Computed values

| Crystal | Symmetry | Method | Remark | Heat of formation [eV atom⁻¹] |
|---|---|---|---|---|
| Fr2PdH6 | Fm-3m | r²SCAN | - | -0.26 |
| trigonal WTa<sub>2</sub>V<sub>3</sub>C<sub>3</sub> | #156 | PET-OMat-S (machine-learned potential) | - | -0.46 |
| cubic V<sub>2</sub>MoRu | #225 | WC | - | -0.27 |
| tetragonal ZrIr<sub>2</sub>In | #123 | vdW-DF3-opt1 | - | -0.58 |
| orthorhombic WTa<sub>2</sub>Ru<sub>5</sub> | #42 | PET-OMAD-S (machine-learned potential) | - | -0.14 |
| CsRb3Se2 | P-4m2 | HSE | - | -1.16 |
| Al9RhMoW | P312, trigonal | MACE-MPA-0 (machine-learned potential) | - | -0.28 |
| tetragonal LaMo<sub>2</sub>Si<sub>2</sub>C | #123 | r²SCAN | - | -0.54 |
| monoclinic K<sub>2</sub>H<sub>2</sub>Se | #15 | MACE-MPA-0 (machine-learned potential) | - | -0.70 |
| tetragonal KAgAl<sub>2</sub>S<sub>4</sub> | #121 | SevenNet-0 (machine-learned potential) | - | -0.93 |
| tetragonal TiIrCu<sub>2</sub> | #123 | r²SCAN | - | -0.33 |
| tetragonal SrRhSn | #129 | rMS-RPBEl | - | -0.61 |
| tetragonal Rb<sub>2</sub>K<sub>2</sub>Na<sub>4</sub>SeS<sub>3</sub> | #107 | r²SCAN | - | -1.29 |
| hexagonal VRuNi | #187 | optB86b-vdW | - | -0.08 |
| rhombohedral CaAg<sub>2</sub>Ge | #166 | PET-OMAD-S (machine-learned potential) | - | -0.22 |
| trigonal Ta<sub>2</sub>W<sub>3</sub>C<sub>2</sub>N<sub>3</sub> | #156 | SOGGA11 | - | -0.62 |
| SrAgAsO4 | Cmcm | TPSS | doubtful: it includes the strain energy of another functional's geometry | -1.61 |
| hexagonal ScAl<sub>3</sub>B<sub>8</sub> | #191 | PET-OMAD-S (machine-learned potential) | - | -0.27 |
| rhombohedral NaAg<sub>2</sub>GaCl<sub>6</sub> | #146 | GGA-PBEsol | - | -0.99 |
| Ga3AlP3N | Pmm2 | LDA | doubtful: it includes the strain energy of another functional's geometry | -0.50 |
| orthorhombic HfWTi<sub>2</sub>C<sub>4</sub> | #47 | AM05 | doubtful: it includes the strain energy of another functional's geometry | -0.74 |
| tetragonal Cu<sub>2</sub>GaTlS<sub>4</sub> | #121 | r²SCAN | - | -0.53 |
| orthorhombic TaMoPd<sub>2</sub> | #65 | r2SCAN+SOC | doubtful: it includes the strain energy of another functional's geometry | -0.14 |
| orthorhombic Cs<sub>2</sub>Li<sub>4</sub>PSb | #25 | r²SCAN | - | -0.67 |
| Cd2Nb2S7 | C2/m | MS1 | - | -0.63 |
| orthorhombic Hf<sub>3</sub>TiCN<sub>3</sub> | #38 | r²SCAN | - | -1.73 |
| tetragonal InGa<sub>2</sub>AlSb<sub>4</sub> | #111 | optB88-vdW | - | -0.16 |
| ScMnNiPt | F-43m | HSE | - | -0.81 |
| TaMo2N | Cmmm | RPA@r2SCAN | - | -0.24 |
| orthorhombic Ta<sub>3</sub>WCo<sub>2</sub> | #42 | r²SCAN | - | -0.12 |
| cubic Cs<sub>2</sub>PoBr<sub>6</sub> | #225 | r2SCAN+rVV10 | doubtful: it includes the strain energy of another functional's geometry | -1.53 |
| monoclinic BaCaNi | #11 | LDA | - | -0.09 |